## CdHgZnTe3 (P3m1, #156), (11-20) face, 4.5 Å film
DFT (PBEsol) results
E_vac − E_VBM: 5.3 eV

## CaMnF5 (C2/c, #15), Bi on the Ca site, 1 in 4
DFT (PBEsol) results
remark: not the ground state
net magnetic moment of the simulation cell (spin only): 17 μ_B
highest spin moment of any atom: 3.575 μ_B